| Crystal | System | Functional | Remark | Initial-state contribution to the O 1s binding energy shift from the average over O atoms in the defect-free film [eV] | O 1s binding energy shift without final-state effects, relative to the same atom in the absence of the defect [eV] |
|---|---|---|---|---|---|
| amorphous In-Ga-Zn oxide (In:Ga:Zn = 5:1:6) | O atom (bonded to 1 In and 3 Zn; 3.43 Å from the defect) at an O vacancy (charge +2; the missing O was bonded to 4 Zn; nearest metals Zn at 2.0 Å, Zn at 2.1 Å, Zn at 2.1 Å, Zn at 2.3 Å and Ga at 3.3 Å) | r2SCAN | not checked against measurements; a learned potential made the glass; without the cell's charged background, about 0.2 eV higher per unit of positive charge; with the core hole its sign may differ | 0.39 | 0.17 |
| amorphous In-Zn mixed oxide with a molar In-to-Zn ratio of 1:5 | O atom (bonded to 2 In and 2 Zn; 3.73 Å from the defect) at interstitial H (charge -1; as a hydroxyl; nearest metals Zn at 2.5 Å, Zn at 2.5 Å, Zn at 2.6 Å, Zn at 2.7 Å and In at 2.9 Å) | r2SCAN | not checked against measurements; a learned potential made the glass; it may ionize in a larger cell; metals trap two of the electrons, and in HSE06 such forms are almost never as stable as charge +1; includes a lasting rearrangement of the glass; without the cell's charged background, about 0.2 eV higher per unit of positive charge; with the core hole its sign may differ | -0.11 | 0.08 |
| amorphous In-Ga-Zn oxide (In:Ga:Zn = 1:1:2) | O atom (bonded to 1 In, 1 Ga and 2 Zn; 2.59 Å from the defect) at interstitial H (charge -1; as a hydroxyl; nearest metals Zn at 2.2 Å, In at 2.4 Å, Zn at 2.4 Å, Zn at 2.7 Å and Zn at 3.0 Å) | r2SCAN | not checked against measurements; a learned potential made the glass; it may ionize in a larger cell; metals trap two of the electrons, and in HSE06 such forms are almost never as stable as charge +1; without the cell's charged background, about 0.2 eV higher per unit of positive charge; with the core hole its sign may differ | -0.10 | -0.17 |
| amorphous In-Ga oxide (In:Ga = 3:1) | O atom (bonded to 2 In and 2 Ga; 3.25 Å from the defect) at an O vacancy holding two H (charge +2; as one H on metal and a hydroxyl; the missing O was bonded to 3 In and 1 Ga; nearest metals In at 2.1 Å, Ga at 2.2 Å, In at 2.2 Å, In at 2.5 Å and In at 3.4 Å) | r2SCAN | not checked against measurements; a learned potential made the glass; without the cell's charged background, about 0.2 eV higher per unit of positive charge; with the core hole its sign may differ | -0.17 | 0.22 |